DFT results

Crystal  System  Theory  Remark  Lowest single-step proton hopping barrier between O atoms, charge state +1 [eV]
H at an interstitial site in amorphous In-Ga-Zn oxide (In:Ga:Zn = 5:1:6 at. ratio)  averaged over 7 sites with the hydroxyl O coordinated by 1 In and 2 Zn  HSE  a learned potential made the glass; not checked against measurements  0.69